First-principles data

BLYP gives a Bi2Te2Se(010) slab (#11) (10.8 Å thin film) (remark: doubtful: it includes the strain energy of another functional's geometry) a surface energy per unit area of 0.04 J m-2.

rVV10 predicts that As substituting for Se (site 4 of 4) in Ga3Se2S (P3m1) (1 in 12) has a substitution energy E_sub of 1.44 eV.

AM05+U predicts that Al_Pt in PtCoO2 (#166) (1 of 7 replaced) (remark: doubtful) has a density of states within about 0.4 eV of the Fermi energy of 0.217 states/eV per atom.

HSE gives a Zr3NbCu2(101) slab (#123) (9.3 Å thin film) a work function φ of 3.57 eV.